SiO₂ on (110) silicon (model 2), O atom (bonded to 2 Si at 1.60 to 1.62 Å with an angle of 138°; 4.1 Å into the amorphous SiO2 from the interface) in a stack
functional: HSE06 ΔSCF
remark: atoms' shifts narrowly missed their lab check; one small model of the interface
O 1s CLS vs. mean BE inside a-SiO₂: -0.13 eV

Al₂O₃ layer on the (0001) surface of GaN, O atom (bonded to 3 Al at 1.75 to 1.97 Å; 2.1 Å from the defect's centre; 3.2 Å into the amorphous Al2O3 from the interface at the Ga face (0001) of GaN) at an O vacancy (charge +2; 3.6 Å into the amorphous Al2O3 from the interface at the Ga face (0001) of GaN) in a stack
functional: HSE06 ΔSCF
remark: atoms' shifts narrowly missed their lab check; one small model of the interface; the glass has partly ordered; includes a wider rearrangement of the stack
O 1s BE shift vs. the same atom without the defect: 1.24 eV

SiO₂/Si₀.₇₅Ge₀.₂₅(110) strained to Si, O atom (bonded to 2 Si at 1.62 Å with an angle of 147°; 1.6 Å from the defect's centre; 1.9 Å into the amorphous SiO2 from the interface) at a Si dangling bond (backed by two O and one Si) (charge 0; spin moment 1 μB; 1.4 Å into the amorphous SiO2 from the interface) in a stack
functional: HSE06 ΔSCF
remark: atoms' shifts narrowly missed their lab check; one small model of the interface; the mean of any spin-split line
O 1s BE shift vs. the same atom without the defect: -0.09 eV

amorphous InGaZnO₄ cooled from the melt at 270 K/ps, O atom (neighbours Ga at 1.99 Å (which has 5 O), In at 2.06 Å (4 O), In at 2.07 Å (5 O); 3.16 Å from the defect) at an O vacancy (charge 0; the missing O was bonded to 2 In, 1 Ga and 1 Zn; nearest metals Zn at 1.8 Å, In at 1.9 Å, In at 2.7 Å, Ga at 3.3 Å and Ga at 3.5 Å)
functional: r2SCAN ΔSCF
remark: not checked against measurements; a learned potential made the glass; includes a lasting rearrangement of the glass
O 1s binding energy relative to the average for oxygen in the defect-free film: -0.10 eV

amorphous indium gallium zinc oxide with an atomic ratio of In:Ga:Zn = 1:2:1, O atom (neighbours Ga at 1.93 Å (which has 4 O), In at 2.18 Å (5 O), In at 2.24 Å (6 O), In at 2.24 Å (5 O); 2.46 Å from the defect) at an O vacancy holding one H (charge +1; as H on metal; the missing O was bonded to 1 In, 2 Ga and 1 Zn; nearest metals Ga at 1.8 Å, In at 2.0 Å, Ga at 2.5 Å, Zn at 2.6 Å and Ga at 3.7 Å)
functional: r2SCAN ΔSCF
remark: not checked against measurements; a learned potential made the glass; without the cell's charged background, about 0.2 eV higher per unit of positive charge
O 1s binding energy relative to the average for oxygen in the defect-free film: 0.91 eV

amorphous indium gallium zinc oxide with an atomic ratio of In:Ga:Zn = 1:4:1, O atom (neighbours Ga at 1.83 Å (which has 4 O), Ga at 1.83 Å (4 O), Zn at 1.90 Å (4 O)), pristine structure from quench run 1
functional: HSE06 ΔSCF on r2SCAN geometries
remark: not checked against measurements; a learned potential made the glass
O 1s binding energy relative to the average for oxygen in the defect-free film: 0.40 eV

surface-hydroxylated m-HfO₂(-111) (2.3 OH_t and 2.3 OH_br per nm²), O atom (in C6H15O3Si; bonded to C and Si, and to Hf of the surface; one of 2 alike) of the adsorbed product of the step O-H* + Si(OEt)4 → O-Si(OEt)3* + EtOH, surface coverage 0.76 nm⁻²
functional: r2SCAN ΔSCF on r2SCAN+rVV10 geometries
remark: not checked against measurements; the product may have lower forms
O 1s binding energy minus that of O attached to C and Si in gas-phase Si(OC2H5)4: -0.35 eV
initial-state part of the O 1s shift (relative to O bonded to C and Si in gaseous Si(OEt)4): 1.11 eV
final-state (screening) part of the O 1s shift (relative to O bonded to C and Si in gaseous Si(OEt)4): -1.46 eV

bare Mo(110), O atom (bonded to C, and to Mo of the surface) of intact adsorbed Mo(CO)6, coverage 0.89 per nm²
functional: PBEsol ΔSCF on r2SCAN+rVV10 geometries
remark: not checked against measurements; partly dissociated, with a bond stretched by over 18%
O 1s binding energy plus the adsorbate-free surface's work function, minus the 1s binding energy of O bonded to C in gaseous hexacarbonylmolybdenum: -3.86 eV

amorphous indium gallium zinc oxide with an atomic ratio of In:Ga:Zn = 2:2:1, O atom (of a hydroxyl; neighbours Ga at 1.90 Å (which has 4 O), In at 2.26 Å (5 O); H at 0.975 Å; 0.97 Å from the defect) at interstitial H (charge -1; as a hydroxyl; nearest metals Ga at 2.3 Å, Ga at 2.8 Å, In at 2.9 Å, Zn at 2.9 Å and In at 3.3 Å)
functional: r2SCAN ΔSCF
remark: a learned potential made the glass; metals trap two of the electrons, and in HSE06 such forms are almost never as stable as charge +1; includes a lasting rearrangement of the glass; without the cell's charged background, about 0.2 eV higher per unit of positive charge
O 1s binding energy relative to the average for oxygen in the defect-free film: 0.97 eV

rutile GeO₂ (P4₂/mnm), Ta_Ge, charge +1, atom: O with 2 Ge at 1.89 Å and 1 Ta at 1.97 Å, 2.0 Å from the defect
functional: HSE06 ΔSCF on r2SCAN geometries
remark: such values missed their lab check
change in oxygen 1s binding energy from its perfect-crystal value: 0.57 eV

amorphous indium gallium zinc oxide with an atomic ratio of In:Ga:Zn = 1:1:4, O atom (neighbours Zn at 2.02 Å (which has 5 O), Zn at 2.04 Å (4 O), In at 2.11 Å (4 O), Zn at 2.19 Å (6 O); 2.56 Å from the defect) at interstitial H (charge -1; as H on metal; nearest metals Zn at 1.7 Å, In at 1.8 Å, Zn at 2.6 Å, Ga at 3.2 Å and Zn at 3.2 Å)
functional: r2SCAN ΔSCF
remark: not checked against measurements; a learned potential made the glass; usually not the lowest form at this charge; without the cell's charged background, about 0.2 eV higher per unit of positive charge
O 1s binding energy relative to the average for oxygen in the defect-free film: -1.05 eV

bixbyite In₂O₃, As_O, charge +1, atom: O with 1 As at 1.88 Å and 2 In at 2.20 to 2.21 Å, 1.9 Å from the defect
functional: PBEsol ΔSCF on r2SCAN geometries
remark: such values missed their lab check
change in oxygen 1s binding energy from its perfect-crystal value: 1.07 eV